First-principles data

formula & system & functional & remark & result \\
\hline
Re_Ta substitutional defect in amorphous Ta₄N₅ & mean over sites & RPBE on r²SCAN geometries & not checked against measurements; a learned potential made the glass & substitution energy (against bulk Re and bulk Ta) 2.45 eV \\
Al-terminated (001) surface of θ-CuAl₂ with one first-layer Al atom replaced by Hf & - & BEEF-vdW on rescaled rev-vdW-DF2 geometries & the same calculation in rev-vdW-DF2 missed its lab check on pure metals; run without spin, though it may be magnetic & substitution energy (Hf taken from solid Hf, Al returned to solid Al) 0.19 eV; segregation energy (from the like site 4.7 Å deep, negative if this site is favored) 0.55 eV \\
O in place of one Si atom in the top plane of the Ru/Si-terminated CsCl-type RuSi(110) surface & O relaxes off the site & r²SCAN+rVV10 on rescaled rev-vdW-DF2 geometries & the same calculation in rev-vdW-DF2 missed its lab check on pure metals; metastable, as the impurity lies lower away from the site & substitution energy (O taken from gaseous H2O minus H2, Si returned to solid Si) 2.12 eV; segregation energy (from the like site 4.2 Å deep, negative if this site is favored) -1.43 eV \\
single Cu-for-Rh substitution 0.2 Å under the mixed Al–Rh termination of RhAl(110) & - & BEEF-vdW on rescaled rev-vdW-DF2 geometries & the same calculation in rev-vdW-DF2 missed its lab check on pure metals & substitution energy (Cu taken from solid Cu, Rh returned to solid Rh) 1.18 eV; segregation energy (from the like site 4.3 Å deep, negative if this site is favored) -0.84 eV \\
substitutional P impurity at a lattice site 2.5 Å beneath the (110) surface of Cu & - & BEEF-vdW on rescaled rev-vdW-DF2 geometries & the same calculation in rev-vdW-DF2 missed its lab check on pure metals & substitution energy (P taken from gaseous PH3 minus 3/2 H2, Cu returned to solid Cu) 0.12 eV; segregation energy (from the like site 3.7 Å deep, negative if this site is favored) 0.03 eV \\
Cu in place of one Ta atom 3.3 Å below the Si-terminated TaSi2(10-12) surface & - & BEEF-vdW on rescaled rev-vdW-DF2 geometries & the same calculation in rev-vdW-DF2 missed its lab check on pure metals & substitution energy (Cu taken from solid Cu, Ta returned to solid Ta) 2.77 eV; segregation energy (from the like site 4.2 Å deep, negative if this site is favored) -0.62 eV \\
Pt in place of one Ti atom 1.8 Å below the Si-terminated C54-TiSi2(111) surface & axes a < b < c & rev-vdW-DF2 & this method missed its lab check on pure metals; the clean surface is partly reconstructed & substitution energy (Pt taken from solid Pt, Ti returned to solid Ti) 1.04 eV; segregation energy (from the like site 4.7 Å deep, negative if this site is favored) -0.39 eV \\
Cu in place of one Ni atom 1.7 Å below the Ni/Si-terminated NiSi(111) surface & axes b < a < c & BEEF-vdW on rescaled rev-vdW-DF2 geometries & the same calculation in rev-vdW-DF2 missed its lab check on pure metals & substitution energy (Cu taken from solid Cu, Ni returned to ferromagnetic solid Ni) 1.13 eV; segregation energy (from the like site 4.0 Å deep, negative if this site is favored) -0.14 eV \\
substitutional Mg impurity at a lattice site 4.6 Å beneath the (111) surface of Pt & - & RPBE on rescaled rev-vdW-DF2 geometries & the same calculation in rev-vdW-DF2 missed its lab check on pure metals & substitution energy (Mg taken from solid Mg, Pt returned to solid Pt) -2.47 eV \\
substitutional P impurity at a lattice site 3.7 Å beneath the (100) surface of Rh & - & RPBE on rescaled rev-vdW-DF2 geometries & the same calculation in rev-vdW-DF2 missed its lab check on pure metals & substitution energy (P taken from gaseous PH3 minus 3/2 H2, Rh returned to solid Rh) 0.11 eV \\
one O atom replacing one Si atom 2.5 Å under the Si-terminated (112) face of MoSi₂ in its tetragonal form & - & r²SCAN+rVV10 on rescaled rev-vdW-DF2 geometries & the same calculation in rev-vdW-DF2 missed its lab check on pure metals; metastable, as a structure with a displaced host atom lies over 1 eV lower & substitution energy (O taken from gaseous H2O minus H2, Si returned to solid Si) 3.30 eV; segregation energy (from the like site 4.4 Å deep, negative if this site is favored) -0.31 eV \\
substitutional Mg impurity at a lattice site 0.7 Å beneath the (101̄0) surface of Ru & - & RPBE on rescaled rev-vdW-DF2 geometries & the same calculation in rev-vdW-DF2 missed its lab check on pure metals & substitution energy (Mg taken from solid Mg, Ru returned to solid Ru) -0.39 eV; segregation energy (from the like site 4.6 Å deep, negative if this site is favored) -1.00 eV \\
substitutional Ag impurity at a lattice site 3.8 Å beneath the (100) surface of Ir & - & RPBE on rescaled rev-vdW-DF2 geometries & the same calculation in rev-vdW-DF2 missed its lab check on pure metals; the real surface reconstructs, unlike this one & substitution energy (Ag taken from solid Ag, Ir returned to solid Ir) 1.46 eV \\
NiSi₂(111) slab with one As atom substituted at the Ni site 0.7 Å below its Si-terminated surface & As relaxes off the site & RPBE on rescaled rev-vdW-DF2 geometries & the same calculation in rev-vdW-DF2 missed its lab check on pure metals & substitution energy (As taken from gaseous AsH3 minus 3/2 H2, Ni returned to ferromagnetic solid Ni) 0.82 eV; segregation energy (from the like site 3.8 Å deep, negative if this site is favored) -2.80 eV \\
Al in place of one Ti atom 4.0 Å below the Al-terminated Al3Ti(110) surface & - & RPBE on rescaled rev-vdW-DF2 geometries & the same calculation in rev-vdW-DF2 missed its lab check on pure metals & substitution energy (Al taken from solid Al, Ti returned to solid Ti) 1.63 eV \\
single In-for-Co substitution 0.1 Å under the mixed Co–Si termination of CoSi(100) & In relaxes off the site & RPBE on rescaled rev-vdW-DF2 geometries & the same calculation in rev-vdW-DF2 missed its lab check on pure metals; the clean slab may be magnetic & substitution energy (In taken from gaseous InH3 minus 3/2 H2, Co returned to ferromagnetic solid Co) -1.23 eV \\
In in place of one Pd atom 3.9 Å below the Pd(100) surface & - & BEEF-vdW on rescaled rev-vdW-DF2 geometries & the same calculation in rev-vdW-DF2 missed its lab check on pure metals & substitution energy (In taken from gaseous InH3 minus 3/2 H2, Pd returned to solid Pd) -3.98 eV \\
MnP-type RhSi(011) slab in which one Rh atom 0.8 Å below the Si-terminated surface is replaced by Pt & axes b < a < c & BEEF-vdW on rescaled rev-vdW-DF2 geometries & the same calculation in rev-vdW-DF2 missed its lab check on pure metals & substitution energy (Pt taken from solid Pt, Rh returned to solid Rh) -0.04 eV; segregation energy (from the like site 3.3 Å deep, negative if this site is favored) -0.23 eV \\
Si in place of one Al atom 5.8 Å below the Al-terminated RuAl(100) surface & - & rev-vdW-DF2 & this method missed its lab check on pure metals & substitution energy (Si taken from solid Si, Al returned to solid Al) -0.36 eV \\
single Mo-for-Si substitution in the terminating Si plane of NbSi₂(101̄2) & Mo relaxes off the site & RPBE on rescaled rev-vdW-DF2 geometries & the same calculation in rev-vdW-DF2 missed its lab check on pure metals & substitution energy (Mo taken from solid Mo, Si returned to solid Si) 2.28 eV; segregation energy (from the like site 4.1 Å deep, negative if this site is favored) 0.13 eV \\
single P-for-Sc substitution in the terminating Sc plane of ScSi(010) & axes c < a < b, P relaxes off the site & r²SCAN+rVV10 on rescaled rev-vdW-DF2 geometries & the same calculation in rev-vdW-DF2 missed its lab check on pure metals; run without spin, though it may be magnetic; metastable, as the impurity lies over 1 eV lower away from the site & substitution energy (P taken from gaseous PH3 minus 3/2 H2, Sc returned to solid Sc) 1.71 eV; segregation energy (from the like site 4.8 Å deep, negative if this site is favored) -1.27 eV \\
Sn in place of one W atom 2.2 Å below the W(110) surface & - & RPBE on rescaled rev-vdW-DF2 geometries & the same calculation in rev-vdW-DF2 missed its lab check on pure metals & substitution energy (Sn taken from solid α-Sn, W returned to solid W) 2.09 eV; segregation energy (from the like site 4.4 Å deep, negative if this site is favored) 0.18 eV \\
(100) face of molybdenum with one carbon atom incorporated substitutionally in its first atomic layer & C relaxes off the site & RPBE on rescaled rev-vdW-DF2 geometries & the same calculation in rev-vdW-DF2 missed its lab check on pure metals; metastable, as the impurity lies lower away from the site & substitution energy (C taken from gaseous CH4 minus 2 H2, Mo returned to solid Mo) 1.25 eV; segregation energy (from the like site 4.6 Å deep, negative if this site is favored) -2.72 eV \\
single Sb-for-Si substitution in the terminating Si plane of CoSi₂(111) & - & r²SCAN+rVV10 on rescaled rev-vdW-DF2 geometries & the same calculation in rev-vdW-DF2 missed its lab check on pure metals; the thin clean slab is slightly more stable with its upper planes slid & substitution energy (Sb taken from gaseous SbH3 minus 3/2 H2, Si returned to solid Si) -1.95 eV; segregation energy (from the like site 6.1 Å deep, negative if this site is favored) -2.33 eV \\